Computed values

BiZnPTe [R3̄m] was studied in HSEsol, where its computed Eg (direct) equals 0.915 eV.

Pt₂CoPdNi₄Si₄ [Amm2] was studied in SOGGA11, where its DOS near EF (about ±0.4 eV) equals 0.439 states/eV per atom.

Within r2SCAN meta-GGA, Ag₂Rh₅ [I4/mmm] is found to have a DOS near EF (about ±0.2 eV) of 1.117 states/eV per atom.

ordered Y₃Sc₀.₅Al₀.₅N₄ [P2/m] was studied in r2SCAN+rVV10 (remark: doubtful), where its electron effective mass equals 0.24 m_0.

Within revTPSS, CuNCO [Cm] (remark: doubtful) is found to have a directionally averaged hole effective mass (harmonic mean) of 3.460 m_0.

W2PtAl3 [R-3m] was studied in MACE-MPA-0 (machine-learned potential), where its modulus of rigidity (Hill average) equals 62.67 GPa, its aggregate Young's modulus Y (VRH) equals 174.7 GPa, its elastic stiffness coefficient c11 equals 346.4 GPa, its elastic stiffness coefficient c12 equals 259.2 GPa, its elastic stiffness coefficient c13 equals 216.4 GPa and its elastic stiffness coefficient c33 equals 400.3 GPa.

NiAgAl₂ [Fm3̄m] was studied in SCAN, where its ΔEf equals -0.38 eV/atom.

PdAu2Sn4 [R-3m] was studied in vdW-DF-C09, where its ΔEf equals -0.19 eV/atom.